Task: estimate the DFT-HSE06 result for MoFeGe (space group F4̄3m).
Answer: theoretical energy band gap 0.5 eV

Q: What does DD-r2SCANH with spin-orbit coupling give for bismuth sesquioxide (space group R3̄c)?
A: The theoretical energy band gap is 3.3 eV.
As measured, Bi2O3 (phase not stated) has a band gap of 2.8 eV (300 K, direct).

Q: What does r2SCAN+rVV10 give for ScVMoO₇ (space group P1̄)?
A: The theoretical energy band gap is 3.0 eV.

Task: estimate the DFT-HSE06 result for GeTcO4 (space group Cmmm).
Answer: theoretical energy band gap 2.6 eV

Q: What does DD-r2SCANH with spin-orbit coupling give for double perovskite LiBa₂ReO₆?
A: The theoretical energy band gap is 4.0 eV.

Q: What does HSE06 with spin-orbit coupling give for CdSb₂ (space group I4₁/amd)?
A: The theoretical energy band gap is 0.0 eV.

Q: What does DFT-HSE06 give for In₂WO₃ (space group P2₁/c)?
A: The theoretical energy band gap is 0.0 eV.

Q: What does r2SCAN+U give for ordered CoIn₀.₅Al₀.₅O₃ (space group P2₁2₁2₁)?
A: The theoretical energy band gap is 2.7 eV.

Q: What does DFT-r2SCAN give for YMo₂N₅ (space group Pnma)?
A: The theoretical energy band gap is 1.1 eV.

Q: What does r2SCAN+rVV10 give for MgInGaSe4 (space group I-4)?
A: The theoretical energy band gap is 2.0 eV.

Q: What does DFT-HSE06 give for K₄MnGa₃O₈(OH)₄ (space group P4̄)?
A: The theoretical energy band gap is 1.9 eV.

Q: What does DFT-HSE06 give for HgMnS₂ (space group Pna2₁)?
A: The theoretical energy band gap is 2.0 eV.

Q: What does DFT-HSE06 give for Sb2O3 (space group P212121)?
A: The theoretical energy band gap is 3.5 eV.
Measurements on Sb2O3 (phase not stated) find a band gap of 4.2 eV.

Task: estimate the DFT-r2SCAN result for YMo2N3 (space group P2/m).
Answer: theoretical energy band gap 0.0 eV

Q: What does DD-r2SCANH with spin-orbit coupling give for LiBa2TcO6 (space group Fm-3m)?
A: The theoretical energy band gap is 2.9 eV.

Task: estimate the DFT-HSE06 result for CaAs2O6 (space group P-31m).
Answer: theoretical energy band gap 5.8 eV

Q: What does r2SCAN+U+rVV10 give for BiCrGeO₅ (space group Pnnm)?
A: The theoretical energy band gap is 2.8 eV.

Task: estimate the DFT-r2SCAN result for Ba2ThZr4N8 (space group I4/mmm).
Answer: theoretical energy band gap 0.5 eV

Q: What does r2SCAN0 give for rutile magnesium difluoride (space group P4₂/mnm)?
A: The theoretical energy band gap is 11.0 eV.
Measurements on it find a band gap of 12.0 eV.

Q: What does r2SCAN+rVV10 give for Pd2PtHg5Te (space group P-4m2)?
A: The theoretical energy band gap is 0.0 eV.

Q: What does DFT-r2SCAN give for Mn₂Pd₃ (space group I4/mmm)?
A: The theoretical energy band gap is 0.0 eV.

Task: estimate the r2SCAN+rVV10 result for NiCoMoS₄ (space group Pm).
Answer: theoretical energy band gap 0.0 eV

Q: What does DD-RSH-CAM with spin-orbit coupling give for Sb2Si3S6 (space group P-1)?
A: The theoretical energy band gap is 1.7 eV.

Q: What does DFT-HSE06 give for Na3AcOs2Si2O12 (space group Pn-3)?
A: The theoretical energy band gap is 2.1 eV.

Q: What does DFT-HSE06 give for magnesium tellurite molybdate (space group P2₁2₁2)?
A: The theoretical energy band gap is 4.2 eV.

Task: estimate the r2SCAN+rVV10 result for Au₃SeF (space group P6₃/mmc).
Answer: theoretical energy band gap 0.0 eV

Task: estimate the DFT-r2SCAN result for Sc8CrCo15 (space group R-3m).
Answer: theoretical energy band gap 0.0 eV

Task: estimate the DFT-r2SCAN result for Ba₂ZnSe₃ (space group P4/nmm) (spin polarization neglected).
Answer: theoretical energy band gap 0.0 eV

Task: estimate the DFT-r2SCAN result for NaTlFeSc₂S₅ (space group P3m1).
Answer: theoretical energy band gap 0.5 eV

Task: estimate the r2SCAN+rVV10 result for SiAs2Se5 (space group P21/m).
Answer: theoretical energy band gap 1.0 eV

Task: estimate the r2SCAN+U result for FeV(BO₃)₂ (space group R32).
Answer: theoretical energy band gap 1.4 eV

Task: estimate the r2SCAN+rVV10 result for MgHBO₂ (space group C2).
Answer: theoretical energy band gap 5.0 eV